Calculated properties

Compound; Space group; Method; ρ_calc [g/cc]; Average nearest-neighbor distance [Å]; Lattice parameter a [Å]; Lattice parameter b [Å]; c-axis length [Å]; Interaxial angle β in the conventional cell [deg]
Mg5CdSe6; Cm; HSE06 hybrid DFT; 3.656; 2.582; 7.329; 12.69; 7.329; 109.5